First-principles data

| Formula | Case | Functional | Remark | log₁₀ of the equilibrium fractional surface coverage of the undissociated molecule at 250 °C, reactions excluded |
|---|---|---|---|---|
| amorphous SiO2 with 4.1 OH per nm², carrying the product of O-H* + Mo(cht)(CO)3 → O-Mo(CO)3(cht·H)* | H2 adsorbed, surface cell area 1.45 nm², p = 10 Pa | transition-state theory on HSE06-D3(BJ)//r²SCAN+rVV10 | not checked against measurements; one patch of a glass that a learned potential made; the slab has a lower form | -7.4 |